Formula, Symmetry, System, Method, Remark, Work function [eV]
Al1 Ga2 Mg3(0 1 0) surface, Ibam, 7.1 Å thick film, DFT (r2SCAN), -, 3.56
Ag4 Cu1, -, "(0001)-oriented film, around 11 Å thick, {111} surface in the parent cubic setting", HISS, -, 4.48
Co2 Ni7(11-20) surface, P-31m, 8.5 Å thick film, hybrid DFT (HSE06), "doubtful: the run may have ended in a false, metastable or unconverged electronic or spin state", 4.14
Ge1 La2 Pd2, -, "(100)-oriented film, slab thickness of about 11 Å, indexed in the ordered cell, La atoms nearest the surface replaced with Y", DFT (r2SCAN), -, 3.23
Ge3 Hf4 Mo1(1 0 0) surface, I4/mcm, 10.4 Å thick film, hybrid DFT (HSE06), -, 4.05
Cu2 O3(1 1 0) surface, Fdd2, 3.7 Å thick film, DFT-PBEsol, -, 6.50
Au1 In1(10-10) surface, P63/mmc, 3.7 Å thick film, DFT (LDA), -, 4.19
Nb4 Pd1 Ta5(1 1 0) surface, P4/mmm, 9.3 Å thick film, DFT-PBEsol, -, 4.68
Al5 Ni1(1 1 0) surface, P4/mmm, 3.9 Å thick film, hybrid DFT (HSE06), -, 4.53
Au2 Cu2 Pd1 Zn2(0 0 1) surface, C2/m, 18.8 Å thick film, hybrid DFT (HSE06), -, 4.43
Ni1 Si2 Sr1, -, "(11-20)-oriented film, ~10 Å thick, indexed on the ordered crystal's axes", vdW-DF2, -, 3.15
Al1 Co2 Ni1 Pt2(1 1 0) surface, P4mm, 5.7 Å thick film, DFT-PBEsol, -, 5.13
Ag1 In5 Mg4, -, "(110)-oriented film, approximately 9 Å thick, with Ga on the outermost In sites", DFT-PBEsol, -, 3.95
Sb3 Y2 Zr1(1 1 0) surface, I4/mmm, 12.0 Å thick film, DFT (r2SCAN), -, 3.75
L12 NbRh3(1 1 1) surface, -, 11.1 Å thick film, DFT (LDA), -, 5.29
Cu1 Hf1 Zr2(1 1 0) surface, P4/mmm, 6.7 Å thick film, DFT (r2SCAN), -, 3.84